DFT results

Compound	Symmetry	Method	Remark	Result
orthorhombic As3 Ga5 N1 P1	Imm2	HSE06	-	lattice constant a 3.828 Å; lattice constant b 3.828 Å; lattice constant c 26.73 Å; density 5.243 g/cm³; mean distance to the nearest neighbour 2.307 Å
orthorhombic Co3 Se2	Cmcm	PBEsol	-	volume 12.7 Å³ per atom
hexagonal Ba2 Cl2 P1 Tl1	P-6m2	LDA	without LO-TO splitting	highest zone-center phonon frequency 252 cm⁻¹
1:2 ordered perovskite barium cobalt niobate	-	PET-OMat-S (machine-learned potential)	-	lowest optical phonon at the zone centre (negative if imaginary) 91.64 cm⁻¹
trigonal Br6 Ca1 Rb1 Sb1	P312	PBEsol	doubtful	hole mass (harmonic mean over directions) 7.198 m_e
monoclinic La2 Na1 Se4 Tl1	P2/m	PBEsol	-	hole mass (harmonic mean over directions) 0.333 m_e
rhombohedral Al1 As3 Ga3 Sb1	R3m	HSE06	-	calculated smallest direct gap 0.683 eV
monoclinic potassium fluoroselenite	P21/m	PBEsol	doubtful	mean electron effective mass 0.98 electron masses